First-principles data

ballistically displaced Al in GaSb subjected to +1.3% strain / PBEsol / relaxation volume of the defect pair -8.09 Å3
In₃I₂Br in Cmcm, orthorhombic / r2SCAN / atomic volume 36.3 Å3/atom
lead copper iodide (PbCuI₃) in P3m1, trigonal / r2SCAN+rVV10 / crystallographic density D_x 6.11 g cm⁻³ / decomposition energy ΔE_d (compound minus competing phases) 51 meV per atom / atomisation energy per atom 2.78 eV/atom
lead tin telluride (Pb₅Sn₄Te₁₀) in C2/m, monoclinic, (20-3) surface / r2SCAN / specific surface energy 0.27 J/m2
gadolinium aluminum silicide (GdAlSi) in P-6m2, hexagonal, face: (0 0 1) / PET-OMat, on slabs that it relaxed and DFT didn't / ⟨γ⟩_Wulff (MLIP-only slab relaxation) 0.88 J/m2 / surface area contribution of the main facet family to the equilibrium morphology (slabs optimised with an ML potential alone) 53 % / Wulff shape flatness (slabs relaxed with an MLIP only) 1 / equilibrium morphology elongation from slabs optimized solely with a machine-learned force field 1.13 / sphericity Ψ of the Wulff construction from MLIP-relaxed slabs without DFT relaxation 0.94 / {001} area fraction of the Wulff shape (slabs relaxed by MLIP only) 6 %
rock-salt PbTe in Fm-3m / r2SCAN / magnetization M 0.00 μB/atom
intermetallic BaPt₃ in R-3m, rhombohedral / r2SCAN / atomic volume 24.6 Å3/atom
magnesium zirconium nitride (MgZrN₂) in I4₁/amd, tetragonal / r2SCAN / magnetization M 0.00 μB/atom